First-principles data

## InV2O6 (P-1)
r²SCAN results
enthalpy of formation: -2.4 eV atom⁻¹

## BaNa2O7Ta2 (No. 139)
HSE results
calculated electronic band gap: 3.6 eV

## rock-salt BaS (Fm-3m)
r²SCAN results
enthalpy of formation: -2.4 eV atom⁻¹
experiment: formation enthalpy -460 kJ/mol (298 K)

## Au3Ga2Y (No. 62)
r²SCAN results
net magnetization: 0.0 Bohr magnetons per atom

## Ba3Cr2O9W (10-12) (No. 194)
r²SCAN results
surface energy per unit area: 1.3 J m-2

## CaCu5-type Cu5Y
r²SCAN results
shear modulus of elasticity: 49 GPa
modulus of elasticity: 130 GPa

## Ba3Mn2O7 (No. 139)
r2SCAN+U results
net magnetization: 0.0 Bohr magnetons per atom

## Li3PaO4 (I4/mmm)
r²SCAN results
V/N: 11 Å3/atom

## KAsO2 (Cc)
r²SCAN results
calculated electronic band gap: 3.6 eV

## Cr2(PO4)(P2O7) (Cc)
HSE results
enthalpy of formation: -2.2 eV atom⁻¹

## Ni2Th (No. 65)
derived from the RPA on the volume (on r2SCAN's orbitals) results
RPA partial density of Th: 6.91 g cm⁻³

## AlCMn2 (No. 194)
r²SCAN results
shear modulus of elasticity: 110 GPa
modulus of elasticity: 271 GPa